Relaxed structures from a DFT study of a free-standing (001) film of 6 cation layers cut from tetragonal (P42/nmc) ZrO2; indexed on a 3.6 × 3.6 × 5.2 Å cell, with 1 H2O taken up on each face per 26 Å² cell

They can include metastable forms, forms that only their symmetry keeps from distorting, and reference structures, such as a clean host or a free molecule. Many lattices were held, and may come from another functional. Learned potentials proposed many of the starting structures, and made any amorphous part.

A film (4 H, 26 O and 12 Zr atoms), relaxed in r2SCAN+rVV10:
42
Lattice="5.0837 0 0 0 5.0837 0 0 0 30.9" pbc="T T F"
H 4.678 0.999 7.004
O 4.083 1.531 7.535
H 2.208 2.757 7.537
O 1.518 2.13 7.843
O 3.478 4.067 7.872
Zr 2.654 0.497 8.801
Zr 4.892 3.015 8.861
O 0.891 4.729 9.324
O 3.678 1.778 10.064
O 1.084 2.08 10.476
O 3.674 4.298 10.508
Zr 0.037 0.536 11.287
Zr 2.616 2.86 11.641
O 1.343 4.395 12.19
O 3.75 1.362 12.649
O 1.213 1.732 13.047
O 3.612 3.821 13.302
Zr 2.282 0.203 13.973
Zr 4.809 2.501 14.309
O 1.039 3.976 14.916
O 3.722 1.017 15.298
O 1.194 1.315 15.648
O 3.789 3.504 16
Zr 0.11 4.894 16.647
Zr 2.624 2.163 16.961
O 0.998 3.318 17.621
O 3.902 0.824 17.935
O 1.369 0.836 18.259
O 3.447 3.236 18.74
Zr 0.11 2.202 19.287
Zr 2.583 4.842 19.604
O 0.87 3.834 20.267
O 3.849 1.134 20.537
O 1.297 1.199 20.84
O 3.388 3.914 21.569
Zr 0.057 5.007 22.021
Zr 2.611 2.13 22.147
O 0.915 3.265 22.986
O 4.105 1.298 23.105
H 0.283 2.577 23.298
O 1.549 0.688 23.358
H 2.066 0.088 23.896

A film (4 H, 26 O and 12 Zr atoms), relaxed in r2SCAN+rVV10:
42
Lattice="5.0837 0 0 0 5.0837 0 0 0 30.9" pbc="T T F"
H 2.736 2.619 7.02
H 4.471 0.079 7.631
O 3.193 2.047 7.637
O 0.701 1.438 7.84
O 3.814 4.479 7.886
Zr 2.212 0.553 8.795
Zr 4.726 2.746 8.926
O 1.016 4.16 9.492
O 3.698 1.318 10.086
O 1.176 1.544 10.411
O 3.69 3.826 10.631
Zr 0.048 0.049 11.331
Zr 2.626 2.439 11.684
O 0.96 3.578 12.271
O 3.914 1.074 12.694
O 1.377 1.132 13.001
O 3.454 3.51 13.389
Zr 0.121 2.476 14.001
Zr 2.65 0.073 14.306
O 0.878 4.135 14.9
O 3.917 1.446 15.329
O 1.377 1.452 15.612
O 3.407 4.136 16.073
Zr 0.113 0.091 16.643
Zr 2.652 2.461 16.951
O 0.854 3.491 17.538
O 3.916 1.114 17.96
O 1.377 1.084 18.235
O 3.377 3.489 18.76
Zr 0.106 2.472 19.275
Zr 2.595 0.058 19.609
O 0.842 4.14 20.222
O 3.859 1.423 20.553
O 1.309 1.493 20.827
O 3.38 4.207 21.575
Zr 0.062 0.209 22.009
Zr 2.623 2.413 22.147
O 0.914 3.546 22.964
O 4.114 1.581 23.109
O 1.556 0.969 23.347
H 0.282 2.858 23.277
H 2.076 0.365 23.88

A film (4 H, 26 O and 12 Zr atoms), relaxed in r2SCAN+rVV10:
42
Lattice="5.0837 0 0 0 5.0837 0 0 0 30.9" pbc="T T F"
H 4.766 4.756 7.01
O 4.329 0.26 7.627
H 3.042 2.241 7.643
O 1.745 0.889 7.812
O 3.706 2.926 7.883
Zr 0.234 1.763 8.759
Zr 2.788 4.662 8.916
O 1.398 3.246 9.452
O 3.821 1.063 10.065
O 1.269 0.754 10.4
O 3.704 3.696 10.66
Zr 2.38 2.271 11.319
Zr 4.865 5.037 11.684
O 1.105 3.553 12.255
O 3.774 1.445 12.68
O 1.253 1.135 13.006
O 3.852 4.031 13.346
Zr 0.179 2.64 13.998
Zr 2.686 0.286 14.32
O 1.062 4.217 14.954
O 3.967 1.637 15.32
O 1.431 1.604 15.624
O 3.523 4.298 16.063
Zr 0.177 0.249 16.649
Zr 2.71 2.653 16.948
O 0.939 3.679 17.571
O 3.98 1.299 17.946
O 1.439 1.263 18.244
O 3.452 3.672 18.754
Zr 0.163 2.637 19.283
Zr 2.646 0.224 19.61
O 0.906 4.302 20.237
O 3.909 1.589 20.551
O 1.359 1.658 20.835
O 3.438 4.37 21.578
Zr 0.116 0.373 22.016
Zr 2.674 2.58 22.152
O 0.968 3.712 22.975
O 4.167 1.748 23.11
H 0.335 3.024 23.285
O 1.609 1.135 23.354
H 2.127 0.532 23.89
